Computed values

Q: What does r²SCAN ΔSCF on r²SCAN+rVV10 geometries give for an O atom (bonded to C) of intact adsorbed COS on bare Si(100), with buckled dimers (p(2×2)) (coverage 0.85 per nm²) (remark: not checked against measurements; partly dissociated, with a bond stretched by over 18%; less sure, as electrons probably drifted into a level that the hole pulls down)?
A: The O 1s binding energy shift relative to O bonded to C in gas-phase COS is -4.17 eV and the final-state component ΔE_final of the O 1s shift from O bonded to C in COS gas is -2.70 eV.

Q: What does PBEsol ΔSCF on r²SCAN geometries give for Na on Zn's site next to a vacancy of O in wurtzite ZnO in P63mc (charge +1, atom: O with 3 Zn at 1.91 to 1.92 Å and 1 Na at 2.16 Å, 2.2 Å from the defect) (remark: such values missed their lab check)?
A: The O 1s binding energy shift with respect to the pristine bulk is -0.37 eV.

Q: What does r²SCAN ΔSCF give for an O atom (neighbours Zn at 1.81 Å (which has 3 O), Ga at 1.84 Å (4 O), In at 2.07 Å (4 O); 2.31 Å from the defect) at an O vacancy (charge +2; the missing O was bonded to 2 In and 2 Zn; nearest metals In at 2.4 Å, Zn at 2.4 Å, Zn at 2.5 Å, In at 2.7 Å and Ga at 3.4 Å) in low-density amorphous structure of InGaZnO₄ at 5.24 grams per cubic centimetre (remark: not checked against measurements; a learned potential made the glass; without the cell's charged background, about 0.2 eV higher per unit of positive charge)?
A: The oxygen 1s core-level binding energy minus its mean value in the film without defects is 0.92 eV.

Q: What does PBEsol ΔSCF on HSE06 geometries give for an O atom (bonded to 2 Si at 1.59 to 1.84 Å with an angle of 90°; 0.0 Å from the defect's centre; 2.6 Å into the amorphous SiO2 from the interface) at an O dangling bond (backed by one Si) (charge -1; 2.6 Å into the amorphous SiO2 from the interface) in a stack of SiO2 on Si(001) (model 2) (remark: atoms' shifts narrowly missed their lab check; one small model of the interface)?
A: The change in the same atom's O 1s binding energy on introducing the defect is -2.86 eV, the ΔEB^initial(O 1s) vs. the same atom without the defect is -2.23 eV and the final-state component of the O 1s CLS vs. the same atom in the defect-free cell is -0.63 eV.

Q: What does r²SCAN ΔSCF on HSE06 geometries give for an O atom (bonded to 2 Si at 1.67 to 1.72 Å and 1 In at 2.28 Å; 4.9 Å from the defect's centre; 1.8 Å into the amorphous SiO2 from the interface) at an O vacancy (charge +2; 0.4 Å into the amorphous SiO2 from the interface) in a stack of simulation model 2 of a non-crystalline SiO₂ layer over non-crystalline InGaZnO₄ (remark: atoms' shifts narrowly missed their lab check; one small model of the interface; includes a wider rearrangement of the stack)?
A: The change in the same atom's O 1s binding energy on introducing the defect is 1.46 eV.

Task: estimate the PBEsol ΔSCF on r²SCAN geometries result for the H interstitial paired with the Ge vacancy (Hᵢ–V_Ge) in rutile GeO₂ (charge -3, atom: O with 2 Ge at 1.76 Å, 2.0 Å from the defect) (remark: such values missed their lab check).
Answer: O 1s binding energy shift with respect to the pristine bulk -2.49 eV

Task: estimate the PBEsol ΔSCF on HSE06 geometries result for an O atom (bonded to 2 Al at 1.76 to 1.89 Å and 1 Ga at 2.05 Å; 1.0 Å into the amorphous Al2O3 from the interface) in a stack of Al₂O₃/In₀.₅Ga₀.₅As(110) (remark: atoms' shifts narrowly missed their lab check; one small model of the interface; the alloy is an ordered stand-in).
Answer: core-level shift (CLS) of O 1s from its mean binding energy at interior sites of the amorphous Al₂O₃ -1.32 eV, initial-state shift ΔEB of the O 1s level relative to its mean in the interior of the amorphous Al₂O₃ -0.23 eV and screening contribution to the O 1s binding energy shift relative to the average in the amorphous Al₂O₃ interior -1.09 eV

Q: What does r²SCAN ΔSCF give for an O atom (of a hydroxyl; neighbours Ga at 1.96 Å (which has 4 O), Ga at 2.15 Å (6 O), Ga at 2.25 Å (5 O); H at 0.979 Å; 0.98 Å from the defect) at interstitial H (charge +1; as a hydroxyl; nearest metals Ga at 2.5 Å, Ga at 2.7 Å, Ga at 2.8 Å, Ga at 2.8 Å and Ga at 2.8 Å) in amorphous Ga₂O₃ (a-Ga₂O₃) (remark: a learned potential made the glass; without the cell's charged background, about 0.2 eV higher per unit of positive charge)?
A: The oxygen 1s core-level binding energy minus its mean value in the film without defects is 1.76 eV.